1. C<sub>8</sub>H<sub>3</sub>BrO<sub>4</sub>Zn [P2<sub>1</sub>/c]: r²SCAN+rVV10 electron density of states mass 7.1 m_e, effective density of conduction states at 300 K 4.8e+20 per cm³, distance to the next conduction band 0.00 eV, hole mass 3.6 m_e, hole density of states mass 4.3 m_e, effective density of valence states at 300 K 2.2e+20 per cm³
2. Fr<sub>2</sub>Rb<sub>2</sub>CdSb<sub>2</sub> [R-3m]: r²SCAN+rVV10 shifted to the HSE06 gap refractive index at long wavelengths 2.42, electronic permittivity 5.86, refractive index at 589 nm 3.20, birefringence at long wavelengths 0.548, birefringence at 589 nm 1.489, onset of direct absorption at 1 per μm 1.79 eV
3. Ag<sub>2</sub>Zn<sub>3</sub>Ga<sub>3</sub> [C2/m]: DFT (r2SCAN) interband ε2 (0.5 eV) 138, interband ε2 (0.75 eV) 69, interband ε2 (1 eV) 42, interband ε2 (1.25 eV) 33, interband ε2 (1.5 eV) 37, interband ε2 (2 eV) 33
4. Ti<sub>4</sub>VIr<sub>3</sub> [Pmmm]: DFT (r2SCAN) absorption of a small sphere in water (400 to 700 nm) 11 μm²/μm³, absorption of a small sphere in water (700 to 1350 nm) 3.3 μm²/μm³
5. ZrPd6Zn5 [Cmmm]: DFT (r2SCAN) field gradient Vzz (Zr) -3.71 ×10²¹ V/m², field gradient's asymmetry (Zr) 0.82, quadrupole coupling size (Zr) 15.8 MHz, highest NQR line (Zr) 4.30 MHz
6. Ba2SrAs2 [P21/c]: r²SCAN+rVV10 shifted to the HSE06 gap calculated onset above band gap 0.07 eV, onset of direct absorption at 10 per μm 2.27 eV, direct absorption at 589 nm 5.4 per μm, efficiency of an ideal solar cell 0.5 μm thick by direct absorption 22.4 %
7. NdH2I [R-3m]: hybrid DFT (HSE06) (remark: 4f levels left out) calculated least direct gap 2.66 eV, calculated band gap with spin-orbit coupling 2.35 eV, calculated least direct gap with spin-orbit coupling 2.60 eV
8. C<sub>13</sub>H<sub>12</sub>N<sub>2</sub>O [P-1]: r²SCAN+rVV10 nearest neighbours (H–N) 1.03 Å, nearest neighbours (C–H) 1.08 Å, nearest neighbours (C–O) 1.23 Å, nearest neighbours (C–N) 1.33 Å, nearest neighbours (C–C) 1.38 Å
9. Rb<sub>2</sub>PbHgF<sub>6</sub> [Fm-3m]: DFT (r2SCAN) nearest neighbours (Hg–F) 2.28 Å, nearest neighbours (Pb–F) 2.38 Å, nearest neighbours (Rb–F) 3.30 Å
10. Cs5RbH6 [C2/m]: r²SCAN+rVV10 electron effective mass 0.49 electron masses
11. K<sub>3</sub>LuCl<sub>6</sub> [R-3]: r²SCAN+rVV10 calculated band gap 5.9 eV
12. C<sub>6</sub>H<sub>10</sub>N<sub>4</sub>O [P-1]: r²SCAN+rVV10 electrons per atom (filled shells, C 2p) 2.6, band centre from the valence band top (filled shells, C 2p) -5.61 eV, electrons per atom (filled shells, H 1s) 0.5, band centre from the valence band top (filled shells, H 1s) -6.16 eV, electrons per atom (filled shells, O 2p) 4.8, band centre from the valence band top (filled shells, O 2p) -3.57 eV
13. BaCaZnTe<sub>3</sub> [Cmcm]: r²SCAN+rVV10 shifted to the HSE06 gap refractive index at 589 nm (along a) 2.82, refractive index at 589 nm (along b) 2.79, refractive index at 589 nm (along c) 2.82
14. InS [R-3m]: DFT (r2SCAN) electrons per atom (filled shells, In 5s) 1.4, band centre from the valence band top (filled shells, In 5s) -4.48 eV, electrons per atom (filled shells, In 5p) 1.3, electrons per atom (filled shells, S 3p) 4.6, band centre from the valence band top (filled shells, S 3p) -3.28 eV
15. Pt2Cu5Au2 [C2/m]: DFT (r2SCAN) resistivity times mean free path along worst axis 13.9 ×10⁻¹⁶ Ω m²
16. SrCo<sub>2</sub>Si<sub>2</sub> [Fddd]: DFT (r2SCAN) formation energy -0.4 eV per atom
17. MgNpS<sub>3</sub> [P2<sub>1</sub>/m]: DFT (r2SCAN) energy above hull 63 meV/atom, cohesive energy 4.73 eV/atom, density 5.66 g/cm³, formation energy with spin-orbit coupling -1.734 eV/atom
18. BaMg<sub>2</sub>Ni<sub>9</sub> [R-3m]: DFT (r2SCAN) plasma frequency 3.09 eV, rms Fermi velocity 2.52 ×10⁵ m/s, resistivity times mean free path 15.2 ×10⁻¹⁶ Ω m², lowest plasma frequency 2.66 eV, highest plasma frequency 3.28 eV, resistivity times mean free path along best axis 13.5 ×10⁻¹⁶ Ω m²
19. Ca<sub>3</sub>Pt<sub>2</sub>Zn<sub>4</sub> [C2/m]: DFT (r2SCAN) interband ε2 (3 eV) 7.5, interband ε2 (5 eV) 4.0
20. Tl<sub>2</sub>Pb<sub>2</sub>TeO<sub>6</sub> [C2/m]: r²SCAN + SOC valence spin splitting 0.00 meV, valence spin splitting coefficient α 0.00 eV Å, conduction spin splitting 0.00 meV, conduction spin splitting coefficient α 0.00 eV Å
21. HfZrTiNi4As4 [Pm]: DFT (r2SCAN) states at the Fermi level 0.23 per eV per atom
22. Rb<sub>2</sub>BaMo<sub>2</sub>O<sub>8</sub> [R-3m]: r²SCAN shifted to the HSE06 gap refractive index at long wavelengths 1.83, electronic permittivity 3.36, refractive index at 589 nm 1.87, birefringence at long wavelengths 0.007, birefringence at 589 nm 0.009, Abbe number 36
23. Sr<sub>5</sub>Ga<sub>2</sub>As<sub>6</sub> [Pbam]: r²SCAN+rVV10 hole mass (along c) 0.21 m_e, hole mass (along b) 1.2 m_e, hole mass (along a) 20 m_e
24. Rb2LiYBr6 elpasolite [Fm-3m]: hybrid DFT (HSE06) calculated least direct gap 5.28 eV, calculated band gap with spin-orbit coupling 5.16 eV, calculated least direct gap with spin-orbit coupling 5.16 eV